Computed values

Crystal, Symmetry, Case, Method, Remark, Result
Be7FeCu8, Fd-3m, far pair, DFT (PBEsol), doubtful, pair interaction energy E_int (negative values indicate attraction) 0.213 eV
Ba-Mg-Pt compound BaMg5Pt2, #71, "(010)-oriented surface, 4.1-Å-thick slab", DFT (PBEsol), -, computed bandgap energy 0.00 eV
TiSSe, -, isolated sheet, rev-vdW-DF2, doubtful, vacuum work function 5.67 eV
ordered TiMoS2.5Se1.5, #156, "neutral S monovacancy (site 4 of 5), relative to the pure elements, supercell of 36 atoms", MACE-MPA-0 (machine-learned potential), doubtful: it includes the strain energy of another functional's geometry, ΔE_f 2.51 eV
ordered Nb2Se1.5S1.5, #6, -, r2SCAN meta-GGA, -, Nb–neighbour distance averaged over the 6 closest atoms 2.608 Å
Ti4CO5, #2, "substitutional Hf on the Ti site (next to 1 C and 5 O), 1-in-12 replacement", HSE06 hybrid DFT, -, density of states N(E) averaged over approximately E_F ± 0.4 eV 0.248 states/eV per atom
manganese cobalt aluminum boride MnCoAlB2, #38, "(010)-oriented surface, 5.8-Å-thick slab", HSE06 hybrid DFT, -, computed bandgap energy 0.00 eV
Mg5AgIn4, P4/mmm, -, N12, doubtful, density of states N(E) averaged over approximately E_F ± 0.4 eV 0.350 states/eV per atom
2H-TaS2, P63/mmc, "Mg substituting for Ta, 1 in 8", HSE06+D3(BJ), "doubtful: the cells may differ in a second way, such as a distortion that only some of them made, so their differences needn't come from the stated change", density of states N(E) averaged over approximately E_F ± 0.4 eV 0.410 states/eV per atom
lead tin sulfide Pb2SnS3, #59, "(010)-oriented surface, 12.4-Å-thick slab", DFT (PBEsol), -, surface energy 0.28 J/m²
Cd2HgTe3, Imm2, "(010) surface, 13.8 Å film", optB86b-vdW, -, computed direct band gap 0.710 eV
MnGaSn, I4/mmm, "(001) surface, 12.2 Å film", v2-sregTM, -, vacuum work function 4.78 eV
TiAl2, Cmmm, "Sb substituting for Al (site 1 of 3), 1 in 24", optPBE-vdW, doubtful: it includes the strain energy of another functional's geometry, energy of substitution 1.18 eV
LaRhNP, P4/nmm, -, DFT (PBEsol), -, density of states N(E) averaged over approximately E_F ± 0.2 eV 0.411 states/eV per atom
CsRbAs3, Fmmm, "Sr substituting for Cs, 1 in 6", optB88-vdW, doubtful: it includes the strain energy of another functional's geometry, energy of substitution 0.30 eV
Mn-Rh-Ni-Ga compound MnRh4NiGa2, #123, "neutral Ni monovacancy, 32-atom supercell", DFT (PBEsol), -, mean outward NN displacement Δr around the defect 0.014 Å; maximum change in position of a host atom 0.034 Å